{"compound": "O segregated at the Σ9 (114)[1-10] symmetric tilt grain boundary in bcc Mo", "system": "one segregated atom for every 0.84 nm² of boundary", "method": "RPBE", "remark": "the same calculation in r2SCAN missed its lab check", "segregation energy at the most stable site, relative to an interstitial site in bulk Mo (negative = favorable segregation) [eV]": -2.20}